Calculated properties

1. triclinic lead bismuth sulfide Pb3Bi2S6 in P-1, no. 2, neutral sulfur-site vacancy (site 7 of 7), 44-atom cell, from the pure elements: DFT (PBEsol) defect formation enthalpy ΔHf 1.8 eV